First-principles data

According to HSE06 on r2SCAN geometries, an O atom (bonded to 2 In and 2 Zn; 3.98 Å from the defect) at an O vacancy (charge +2; the missing O was bonded to 2 In and 2 Zn; nearest metals Zn at 2.2 Å, In at 2.4 Å, In at 2.4 Å, Ga at 3.0 Å and Zn at 3.5 Å) in amorphous InGaZnO4 (remark: such values missed their lab check; a learned potential made the glass; includes a lasting rearrangement of the glass) has a ¹⁷O C_Q of -2.41 MHz.
According to r2SCAN, an O atom (bonded to 4 In; 3.18 Å from the defect) at an O vacancy holding one H (charge -1; as H on metal; the missing O was bonded to 3 In and 1 Zn; nearest metals Zn at 1.7 Å, In at 2.1 Å, In at 2.4 Å, In at 2.5 Å and In at 3.5 Å) in a-InGaZnO (In:Ga:Zn = 3:1:2) (remark: such values missed their lab check; a learned potential made the glass; it may ionize in a larger cell; metals trap two of the electrons, and in HSE06 such forms are almost never as stable as charge +1) has a ¹⁷O C_Q of 1.78 MHz and an EFG asymmetry parameter η of 0.85.
According to r2SCAN with semicore states, an O atom (bonded to 1 In and 2 Ga at 1.82 to 2.10 Å) in a-InGaZnO (In:Ga:Zn = 2:3:1) (defect-free, quenched sample 2) (remark: such values missed their lab check; a learned potential made the glass) has a ¹⁷O C_Q of 4.97 MHz.
According to LAK on r2SCAN geometries, an O atom (bonded to 1 In and 2 Zn; 3.77 Å from the defect) at interstitial H (charge +1; as a hydroxyl; nearest metals Ga at 2.4 Å, Zn at 2.6 Å, In at 2.7 Å, Ga at 2.8 Å and In at 2.9 Å) in a-InGaZnO (In:Ga:Zn = 2:2:1) (remark: such values missed their lab check; a learned potential made the glass) has a ¹⁷O C_Q of 4.46 MHz.
According to HSE06 on r2SCAN geometries, an O atom (bonded to 3 In and 1 Ga; 3.06 Å from the defect) at an O vacancy (charge 0; the missing O was bonded to 3 In and 1 Ga; nearest metals Ga at 1.4 Å, In at 1.8 Å, In at 2.3 Å, In at 2.9 Å and Ga at 3.7 Å) in a-InGaZnO (In:Ga:Zn = 3:2:1) (remark: such values missed their lab check; a learned potential made the glass; the structure isn't a minimum in HSE06) has a ¹⁷O C_Q of 2.97 MHz.
At the r2SCAN level, an O atom (bonded to 2 In, 1 Ga and 1 Zn; 3.61 Å from the defect) at interstitial H (charge -1; as a hydroxyl; nearest metals Ga at 2.4 Å, In at 2.5 Å, Ga at 2.8 Å, Ga at 2.9 Å and In at 3.0 Å) in a-InGaZnO (In:Ga:Zn = 1:2:1) (remark: such values missed their lab check; a learned potential made the glass; it may ionize in a larger cell; metals trap two of the electrons, and in HSE06 such forms are almost never as stable as charge +1; includes a lasting rearrangement of the glass) shows a ¹⁷O C_Q of -3.25 MHz and an EFG asymmetry parameter η of 0.69.
At the LAK on r2SCAN geometries level, an O atom (bonded to 1 In and 3 Zn; 2.36 Å from the defect) at interstitial H (charge +1; as a hydroxyl; nearest metals Zn at 2.3 Å, Zn at 2.5 Å, In at 2.6 Å, Zn at 2.9 Å and In at 2.9 Å) in amorphous In-Zn oxide (In:Zn = 1:1) (remark: such values missed their lab check; a learned potential made the glass) shows a ¹⁷O C_Q of -1.08 MHz.
At the r2SCAN with semicore states level, an O atom (bonded to 3 In at 2.10 to 2.27 Å) in amorphous In-Ga mixed oxide with a molar In-to-Ga ratio of 3:1 (defect-free, quenched sample 1) (remark: such values missed their lab check; a learned potential made the glass) shows a ¹⁷O C_Q of 4.92 MHz.
According to r2SCAN, an O atom (bonded to 2 In, 1 Ga and 1 Zn at 1.94 to 2.25 Å) in a-InGaZnO (In:Ga:Zn = 2:1:1) (defect-free, quenched sample 6) (remark: such values missed their lab check; a learned potential made the glass; the sign means little, as η is near 1) has a ¹⁷O C_Q of 1.98 MHz and an EFG asymmetry parameter η of 0.90.
At the HSE06 on r2SCAN geometries level, an O atom (bonded to 1 In and 3 Zn; 3.59 Å from the defect) at an O vacancy (charge 0; the missing O was bonded to 1 In and 3 Zn; nearest metals In at 1.7 Å, Zn at 1.8 Å, Zn at 1.9 Å, Zn at 2.3 Å and Zn at 3.4 Å) in amorphous In-Zn mixed oxide with a molar In-to-Zn ratio of 1:3 (remark: such values missed their lab check; a learned potential made the glass) shows a ¹⁷O C_Q of 4.77 MHz.
At the HSE06 on r2SCAN geometries level, an O atom (bonded to 2 Ga and 1 Zn; 3.09 Å from the defect) at an O vacancy (charge +2; the missing O was bonded to 1 In and 3 Ga; nearest metals Ga at 2.2 Å, In at 2.3 Å, Ga at 2.5 Å, Ga at 2.6 Å and Ga at 3.0 Å) in amorphous In-Ga-Zn oxide (In:Ga:Zn = 1:3:2) (remark: such values missed their lab check; a learned potential made the glass) shows a ¹⁷O C_Q of 5.80 MHz.
According to LAK on r2SCAN geometries, an O atom (bonded to 1 In and 3 Zn; 2.98 Å from the defect) at an O vacancy (charge 0; the missing O was bonded to 2 In and 2 Zn; nearest metals In at 2.0 Å, Zn at 2.0 Å, Zn at 2.1 Å, In at 2.4 Å and Zn at 3.4 Å) in amorphous In-Zn mixed oxide with a molar In-to-Zn ratio of 1:2 (remark: such values missed their lab check; a learned potential made the glass; it may ionize in a larger cell; the sign means little, as η is near 1) has a ¹⁷O C_Q of -1.80 MHz.
At the HSE06 on r2SCAN geometries level, an O atom (bonded to 3 Ga; 2.73 Å from the defect) at interstitial H (charge -1; as H on metal; nearest metals Ga at 1.6 Å, Zn at 2.5 Å, Ga at 2.7 Å, In at 2.9 Å and In at 3.3 Å) in a-InGaZnO (In:Ga:Zn = 1:4:1) (remark: such values missed their lab check; a learned potential made the glass; usually not the lowest form at this charge) shows a ¹⁷O C_Q of 4.40 MHz.
According to LAK on r2SCAN geometries, an O atom (bonded to 3 In; to 4 In without the defect; 1.43 Å from the defect) at interstitial H (charge +1; as a hydroxyl; nearest metals In at 2.5 Å, In at 2.6 Å, In at 2.8 Å, In at 2.9 Å and In at 2.9 Å) in a-InGaZnO (In:Ga:Zn = 10:1:1) (remark: such values missed their lab check; a learned potential made the glass; the structure isn't a minimum in HSE06; includes a lasting rearrangement of the glass) has a ¹⁷O C_Q of -2.05 MHz.
According to LAK on r2SCAN geometries, an O atom (bonded to 4 Zn; 3.31 Å from the defect) at an O vacancy (charge 0; the missing O was bonded to 1 Ga and 2 Zn; nearest metals Ga at 1.5 Å, Zn at 1.6 Å, Zn at 1.7 Å, Zn at 3.2 Å and Ga at 3.3 Å) in a-InGaZnO (In:Ga:Zn = 1:1:2) (remark: such values missed their lab check; a learned potential made the glass) has a ¹⁷O C_Q of -1.53 MHz.
According to r2SCAN, an O atom (bonded to 2 In and 1 Ga at 1.95 to 2.21 Å) in amorphous In-Ga-Zn oxide (In:Ga:Zn = 4:1:1) (defect-free, quenched sample 1) (remark: such values missed their lab check; a learned potential made the glass; the sign means little, as η is near 1) has a ¹⁷O C_Q of -3.45 MHz and an EFG asymmetry parameter η of 0.91.